When HfO2:Ce (Pca2₁, Ce on 6.25% of cation sites) (in-plane lattice fixed to the polar phase's (111) plane at -1% biaxial strain, most stable orientation of this phase, one Hf30Ce2O64 special quasirandom structure) is calculated with r2SCAN (remark: not checked against measurements), the energy relative to the polar Pca21 film is 0.0 meV per formula unit.
We ran r2SCAN on P21/c HfO2 (in-plane lattice fixed to the polar phase's (001) plane at 0% biaxial strain, most stable orientation of this phase) (remark: not checked against measurements) and found that its energy relative to the polar Pca21 film is -53.4 meV per formula unit.
When vacancy-compensated Ba-doped HfO2 (monoclinic, P21/c) with 3.12% Ba on cation sites and 1.56% vacancies on O sites (in-plane lattice fixed to the polar phase's (001) plane at 0% biaxial strain, most stable orientation of this phase, one Hf31BaO63 special quasirandom structure) is calculated with LDA (remark: not checked against measurements), the energy relative to the polar Pca21 film is -28.9 meV per formula unit.
We ran r2SCAN+rVV10 on polar orthorhombic (Pca21) Hf0.5Zr0.5O2 with Sc on 6.25% of the cation sites and compensating vacancies on 1.56% of the O sites (clamped to the polar phase's (001) plane at 0% biaxial strain, in its own lowest orientation, one quasi-random Hf15Zr15Sc2O63 cell) (remark: not checked against measurements) and found that its energy relative to the polar Pca21 film is 0.0 meV per formula unit.
When vacancy-compensated Y-doped ZrO2 (monoclinic, P21/c) with 6.25% Y on cation sites and 1.56% vacancies on O sites (in-plane lattice fixed to the polar phase's (111) plane at +1% biaxial strain, most stable orientation of this phase, one Zr30Y2O63 special quasirandom structure) is calculated with LDA (remark: not checked against measurements), the energy relative to the polar Pca21 film is 34.4 meV per formula unit.
When vacancy-compensated Gd-doped Hf0.5Zr0.5O2 (monoclinic, P21/c) with 6.25% Gd on cation sites and 1.56% vacancies on O sites (in-plane lattice fixed to the polar phase's (001) plane at 0% biaxial strain, most stable orientation of this phase, one Hf15Zr15Gd2O63 special quasirandom structure) is calculated with PBEsol (remark: not checked against measurements), the energy relative to the polar Pca21 film is -34.3 meV per formula unit.
We ran LDA on polar orthorhombic (Pca21) Hf0.5Zr0.5O2 with Ce on 6.25% of the cation sites (clamped to the polar phase's (111) plane at +2% biaxial strain, in its own lowest orientation, one quasi-random Hf15Zr15Ce2O64 cell) (remark: not checked against measurements) and found that its energy relative to the polar Pca21 film is 0.0 meV per formula unit.
We ran LDA on Hf0.5Zr0.5O2:Ti (Pca2₁, Ti on 6.25% of cation sites) (in-plane lattice fixed to the polar phase's (111) plane at +2% biaxial strain, most stable orientation of this phase, one Hf15Zr15Ti2O64 special quasirandom structure) (remark: not checked against measurements) and found that its energy relative to the polar Pca21 film is 0.0 meV per formula unit.
We ran r2SCAN+rVV10 on P42/nmc tetragonal ZrO2, Gd on 6.25% of cation sites, compensating O vacancies on 1.56% of O sites (in-plane lattice fixed to the polar phase's (111) plane at -1% biaxial strain, most stable orientation of this phase, one Zr30Gd2O63 special quasirandom structure) (remark: this method missed its lab check) and found that its energy relative to the polar Pca21 film is -4.1 meV per formula unit.
We ran PBEsol on Sr-doped polar orthorhombic ZrO2 (Pca2₁) with Sr on 3.12% of cation sites and charge-compensating vacancies on 1.56% of O sites (in-plane lattice fixed to the polar phase's (001) plane at +2% biaxial strain, most stable orientation of this phase, one Zr31SrO63 special quasirandom structure) (remark: not checked against measurements) and found that its energy relative to the polar Pca21 film is -13.4 meV per formula unit.
We ran r2SCAN+rVV10 on Ba-doped polar orthorhombic ZrO2 (Pca2₁) with Ba on 3.12% of cation sites and charge-compensating vacancies on 1.56% of O sites (in-plane lattice fixed to the polar phase's (001) plane at -1% biaxial strain, most stable orientation of this phase, one Zr31BaO63 special quasirandom structure) (remark: not checked against measurements) and found that its energy relative to the polar Pca21 film is 0.0 meV per formula unit.
When vacancy-compensated Ca-doped HfO2 (monoclinic, P21/c) with 3.12% Ca on cation sites and 1.56% vacancies on O sites (in-plane lattice fixed to the polar phase's (001) plane at 0% biaxial strain, most stable orientation of this phase, one Hf31CaO63 special quasirandom structure) is calculated with PBEsol (remark: not checked against measurements), the energy relative to the polar Pca21 film is -47.4 meV per formula unit.
When Al-doped polar orthorhombic ZrO2 (Pca2₁) with Al on 6.25% of cation sites and charge-compensating vacancies on 1.56% of O sites (in-plane lattice fixed to the polar phase's (001) plane at +1% biaxial strain, most stable orientation of this phase, one Zr30Al2O63 special quasirandom structure) is calculated with LDA (remark: not checked against measurements), the energy relative to the polar Pca21 film is -3.9 meV per formula unit.
When monoclinic (P21/c) HfO2 with Sr on 3.12% of the cation sites and compensating vacancies on 1.56% of the O sites (clamped to the polar phase's (001) plane at -1% biaxial strain, in its own lowest orientation, one quasi-random Hf31SrO63 cell) is calculated with PBEsol (remark: not checked against measurements), the energy relative to the polar Pca21 film is -37.4 meV per formula unit.
When Ca-doped polar orthorhombic Hf0.5Zr0.5O2 (Pca2₁) with Ca on 3.12% of cation sites and charge-compensating vacancies on 1.56% of O sites (in-plane lattice fixed to the polar phase's (001) plane at -3% biaxial strain, most stable orientation of this phase, one Zr16Hf15CaO63 special quasirandom structure) is calculated with r2SCAN+rVV10 (remark: not checked against measurements), the energy relative to the polar Pca21 film is -62.6 meV per formula unit.
We ran LDA on P42/nmc tetragonal HfO2, Mg on 3.12% of cation sites, compensating O vacancies on 1.56% of O sites (in-plane lattice fixed to the polar phase's (001) plane at 0% biaxial strain, most stable orientation of this phase, one Hf31MgO63 special quasirandom structure) (remark: the same calculation in r2SCAN+rVV10 missed its lab check; the tetragonal cell is distorted, and is tetragonal only on average) and found that its energy relative to the polar Pca21 film is 54.8 meV per formula unit.
We ran r2SCAN+rVV10 on the nonpolar orthorhombic Pbcn polymorph of HfO2 at an Si cation fraction of 6.25% (in-plane lattice fixed to the polar phase's (111) plane at +1% biaxial strain, most stable orientation of this phase, one Hf30Si2O64 special quasirandom structure) (remark: not checked against measurements) and found that its energy relative to the polar Pca21 film is 22.8 meV per formula unit.
When Mg-doped polar orthorhombic Hf0.5Zr0.5O2 (Pca2₁) with Mg on 3.12% of cation sites and charge-compensating vacancies on 1.56% of O sites (in-plane lattice fixed to the polar phase's (001) plane at +2% biaxial strain, most stable orientation of this phase, one Zr16Hf15MgO63 special quasirandom structure) is calculated with r2SCAN (remark: not checked against measurements), the energy relative to the polar Pca21 film is -14.3 meV per formula unit.
When Hf0.5Zr0.5O2:Ge (Pca2₁, Ge on 6.25% of cation sites) (in-plane lattice fixed to the polar phase's (001) plane at -2% biaxial strain, most stable orientation of this phase, one Hf15Zr15Ge2O64 special quasirandom structure) is calculated with LDA (remark: not checked against measurements), the energy relative to the polar Pca21 film is -14.3 meV per formula unit.
When Mg-doped polar orthorhombic ZrO2 (Pca2₁) with Mg on 3.12% of cation sites and charge-compensating vacancies on 1.56% of O sites (in-plane lattice fixed to the polar phase's (001) plane at +1% biaxial strain, most stable orientation of this phase, one Zr31MgO63 special quasirandom structure) is calculated with PBEsol (remark: not checked against measurements), the energy relative to the polar Pca21 film is -5.0 meV per formula unit.
We ran PBEsol on antipolar orthorhombic (Pbca) Hf0.5Zr0.5O2 doped with 6.25 cat.% La, charge-compensated by oxygen vacancies on 1.56% of the O sites (in-plane lattice fixed to the polar phase's (111) plane at -3% biaxial strain, most stable orientation of this phase, one Hf15Zr15La2O63 special quasirandom structure) (remark: not checked against measurements) and found that its energy relative to the polar Pca21 film is 0.8 meV per formula unit.
We ran HSE06 on r2SCAN+rVV10 geometries on Al-doped polar orthorhombic HfO2 (Pca2₁) with Al on 6.25% of cation sites and charge-compensating vacancies on 1.56% of O sites (in-plane lattice fixed to the polar phase's (001) plane at -3% biaxial strain, most stable orientation of this phase, one Hf30Al2O63 special quasirandom structure) (remark: not checked against measurements) and found that its energy relative to the polar Pca21 film is -68.2 meV per formula unit.
When tetragonal (P42/nmc) ZrO2 with Ge on 6.25% of the cation sites (clamped to the polar phase's (001) plane at +1% biaxial strain, in its own lowest orientation, one quasi-random Zr30Ge2O64 cell) is calculated with LDA (remark: the same calculation in r2SCAN+rVV10 missed its lab check; the tetragonal cell is distorted, and is tetragonal only on average), the energy relative to the polar Pca21 film is -10.9 meV per formula unit.
We ran r2SCAN+rVV10 on ZrO2:Ce (Pca2₁, Ce on 6.25% of cation sites) (in-plane lattice fixed to the polar phase's (001) plane at -3% biaxial strain, most stable orientation of this phase, one Zr30Ce2O64 special quasirandom structure) (remark: not checked against measurements) and found that its energy relative to the polar Pca21 film is -62.3 meV per formula unit.
When P42/nmc tetragonal ZrO2, Ca on 3.12% of cation sites, compensating O vacancies on 1.56% of O sites (in-plane lattice fixed to the polar phase's (111) plane at -2% biaxial strain, most stable orientation of this phase, one Zr31CaO63 special quasirandom structure) is calculated with r2SCAN (remark: the same calculation in r2SCAN+rVV10 missed its lab check), the energy relative to the polar Pca21 film is -4.1 meV per formula unit.
When polar orthorhombic (Pca21) ZrO2 (in-plane lattice fixed to the polar phase's (001) plane at +2% biaxial strain, most stable orientation of this phase) is calculated with PBEsol (remark: not checked against measurements), the energy relative to the polar Pca21 film is -10.3 meV per formula unit.
We ran LDA on tetragonal HfO2 (P42/nmc) whose O sites are 3.12% vacant, uncompensated (pseudomorphic to the polar phase's (111) plane biaxially strained by -2%, adopting its own minimum-energy orientation, Hf32O62 cell) (remark: the same calculation in r2SCAN+rVV10 missed its lab check; the tetragonal cell is distorted, and is tetragonal only on average) and found that its energy relative to the polar Pca21 film is 32.1 meV per formula unit.
We ran HSE06 on r2SCAN+rVV10 geometries on Ti-doped t-HfO2 (P42/nmc, 6.25% Ti on cation sites) (in-plane lattice fixed to the polar phase's (111) plane at 0% biaxial strain, most stable orientation of this phase, one Hf30Ti2O64 special quasirandom structure) (remark: the same calculation in r2SCAN+rVV10 missed its lab check) and found that its energy relative to the polar Pca21 film is 45.1 meV per formula unit.
We ran LDA on ZrO2:Ti (Pca2₁, Ti on 6.25% of cation sites) (in-plane lattice fixed to the polar phase's (111) plane at +2% biaxial strain, most stable orientation of this phase, one Zr30Ti2O64 special quasirandom structure) (remark: not checked against measurements) and found that its energy relative to the polar Pca21 film is 0.0 meV per formula unit.
When antipolar orthorhombic (Pbca) Hf0.5Zr0.5O2 doped with 6.25 cat.% Al, charge-compensated by oxygen vacancies on 1.56% of the O sites (in-plane lattice fixed to the polar phase's (111) plane at 0% biaxial strain, most stable orientation of this phase, one Hf15Zr15Al2O63 special quasirandom structure) is calculated with LDA (remark: not checked against measurements), the energy relative to the polar Pca21 film is -2.8 meV per formula unit.